Simulation summary

Calculations on NdBrCl$_2$ (P2$_1$/m) with HSE (remark: 4f levels left out) yield a calculated energy gap of 4.97 eV.
With r²SCAN, we obtain for Zr2Mn3Ni (R-3m) a real dielectric function ε$_1$(633 nm) of 0.54 and an imaginary permittivity ε″ at 633 nm of 22.
With r²SCAN, we obtain for TaWGe (P$\bar{6}$2m) an average QTAIM charge of Ta of 1.10 e, an average QTAIM charge of W of -0.13 e and an average QTAIM charge of Ge of -0.97 e.
With r2SCAN+U, we obtain for KCrMo$_2$O$_8$ (P$\bar{3}$m1) an electron DOS effective mass of 3.4 m_0, a conduction-band effective DOS at 300 K of 1.6e+20 cm⁻³, an E(next same-spin CB) − E(lowest CB) of 0.01 eV, a m$_h$ of 5.0 m_0, a hole DOS mass m$_{dh}$ of 10 m_0 and an effective density of states for holes at T = 300 K of 8.3e+20 cm⁻³.
Calculations on Sr$_2$YGaCr$_2$O$_7$ (Ima2) with r2SCAN+U yield an EFG V$_{zz}$ (Sr) of -3.64 ×10²¹ V/m², an EFG asymmetry parameter η at the Sr site of 0.91, a modulus of the strontium nuclear quadrupole coupling e²Qq/h of 26.9 MHz, a highest zero-field quadrupole resonance frequency of the Sr nuclei of 4.16 MHz, an EFG V$_{zz}$ (Y) of -2.76 ×10²¹ V/m² and an EFG asymmetry parameter η at the Y site of 0.20.
Calculations on Hf$_3$Ni$_{12}$Zn (P4/mmm) with r²SCAN yield a DOS at the Fermi level of 0.26 per eV per atom.
With r²SCAN, we obtain for Ca3Ni4In7 (C2/m) a plasma frequency ω$_p$ of 3.60 eV, an rms electron group velocity at E$_F$ of 4.58 ×10⁵ m/s, an electrical resistivity times electron MFP of 18.7 ×10⁻¹⁶ Ω m², a lowest Drude plasma frequency of 2.84 eV, a maximum Drude plasma frequency of 4.57 eV and a ρ × λ (best axis) of 12.2 ×10⁻¹⁶ Ω m².
Calculations on Mn$_2$Sn(PO$_4$)$_3$ (R$\bar{3}$c) with r2SCAN+U yield a ρλ figure of merit along the worst transport axis of 170 ×10⁻¹⁶ Ω m² and a spin polarisation of the current of 100 %.